Simulation summary

DFT (PBEsol) gives KCuVN2 (space group P-4m2) (-0.5% biaxial strain in the (001) plane) a strain perpendicular to the (001) plane of 0.232 %.